Compound, Symmetry, Method, Result
tetragonal K2 Ra1 Sn1 Te4, "I-42m, tetragonal", r2SCAN+rVV10, mean Bader charge (K) 0.79 e; mean Bader charge (Ra) 1.44 e; mean Bader charge (Sn) 0.76 e; mean Bader charge (Te) -0.95 e
La4Ni3Al16, P4/mmm, r²SCAN, mean Bader charge (La) 0.98 e; mean Bader charge (Ni) -2.48 e; mean Bader charge (Al) 0.22 e
monoclinic Ag1 Au1 Ca2 Sb2, "Pm, monoclinic", r2SCAN+rVV10, mean Bader charge (Ca) 1.41 e; mean Bader charge (Ag) -0.53 e; mean Bader charge (Au) -1.00 e; mean Bader charge (Sb) -0.65 e
orthorhombic Cu1 N1 Nb3, "Cmcm, orthorhombic", r²SCAN, mean Bader charge (Nb) 0.99 e; mean Bader charge (Cu) -1.19 e; mean Bader charge (N) -1.79 e